First-principles data

NaCdF3 (#161) / HSE06 / mean atomic volume: 15 Å3/atom
Ti2Nb2MoNi (#99), +3% biaxial strain in the (110) plane / PBEsol / mean atomic volume: 16 Å3/atom
C2CdN2 (#136) / r2SCAN+D3(BJ) / mean atomic volume: 19 Å3/atom
MgLu3Rh3Cu2 (#38), +1.6% biaxial strain in the (001) plane / r²SCAN / mean atomic volume: 18 Å3/atom
Zn2AlNO2 (#36) / PBEsol / mean atomic volume: 11 Å3/atom
HfSi3C4 (#38), Pm order / HSE06 / mean atomic volume: 12 Å3/atom
ordered Mg0.5Hg0.5Te (#31) / PBEsol / mean atomic volume: 34 Å3/atom
In3GaPAs3 (#156), +0.75% biaxial strain in the (0001) plane / MACE-MPA-0+D3(BJ) (machine-learned potential) / mean atomic volume: 27 Å3/atom
Mg3Lu4Al (P4/mmm), +2.4% biaxial strain in the (001) plane / PET-OMat-S (machine-learned potential) / mean atomic volume: 25 Å3/atom
Ru4Rh2NiAl7 (#12), at 12 GPa / r²SCAN / mean atomic volume: 12 Å3/atom
Na3InCl6 (R3) / LDA / mean atomic volume: 23 Å3/atom
V3Co (#223), -2% biaxial strain in the (110) plane / HSE06 / mean atomic volume: 12 Å3/atom